DFT results

CaZn (space group Cmcm), neutral H interstitial, 24-atom cell, Ca-rich by r2SCAN+D4 → E_form -0.5 eV
In₂Ag₅Au (space group No. 55), neutral Au vacancy (VAu), 32-atom cell, chemical potentials of the pure elements by HSE06 (remark: doubtful: it includes the strain energy of another functional's geometry) → E_form 0.8 eV
MgScAu2Si2 (space group P-6m2), neutral Au-on-Sc antisite, 24-atom cell, from the pure elements by r2SCAN → E_form 3.3 eV
RhCa₂ (space group No. 140), neutral Rh vacancy (VRh), 24-atom simulation cell, Ca-rich chemical potentials by N12 (remark: doubtful: it includes the strain energy of another functional's geometry) → E_form 0.3 eV
In₄N₂PAs (space group No. 111), neutral As vacancy (VAs), 32-atom cell, chemical potentials of the pure elements by OFR2 (remark: doubtful: it includes the strain energy of another functional's geometry) → E_form 0.9 eV
AuPd₄Pt₃ (space group No. 12), neutral Au-on-Pd antisite (AuPd) (next to 3 Au, 4 Pd and 5 Pt), 32-atom cell, chemical potentials of the pure elements by TM (remark: doubtful: it includes the strain energy of another functional's geometry) → E_form 0.1 eV
CoC₆N₆H₃ (cobalticyanic acid) (space group No. 162), neutral Li interstitial (Liᵢ), 32-atom cell, chemical potentials of the pure elements by r2SCAN+rVV10 → E_form -0.8 eV
InGa2AlAs4 (space group C2/m), neutral Cu interstitial, 32-atom cell, from the pure elements by BEEF-vdW (remark: doubtful: it includes the strain energy of another functional's geometry) → E_form 0.2 eV